Computed values

formula	space group	functional	result
Mo₂(PO₄)(P₂O₇)	C2, #5	r2SCAN+U shifted to the HSE06 gap	refractive index at long wavelengths 1.86; electronic permittivity 3.48; refractive index at 589 nm 1.94; birefringence at long wavelengths 0.131; birefringence at 589 nm 0.633; onset of direct absorption at 1 per μm 1.38 eV
Li₃Ba₂US₆	C2/m, #12	r2SCAN+rVV10 shifted to the HSE06 gap	refractive index at long wavelengths 2.18; electronic permittivity 4.77; refractive index at 589 nm 2.29; birefringence at long wavelengths 0.037; birefringence at 589 nm 0.036; Abbe number 14
C22H30N4O6	P-1	r2SCAN+rVV10 shifted to the HSE06 gap	refractive index at long wavelengths 1.86; electronic permittivity 3.46; refractive index at 589 nm 2.05; birefringence at long wavelengths 0.666; birefringence at 589 nm 1.069; onset of direct absorption at 1 per μm 2.77 eV
FrVS₂	C2/c, #15	r2SCAN+rVV10 shifted to the HSE06 gap	refractive index at long wavelengths 2.25; electronic permittivity 5.06; refractive index at 589 nm 2.43; birefringence at long wavelengths 0.558; birefringence at 589 nm 0.705; onset of direct absorption at 1 per μm 1.79 eV